Computed values

## Al3 As2 Sb1 (P3m1, No. 156)
MACE-MPA-0 (machine-learned potential) results
C44: 26.17 GPa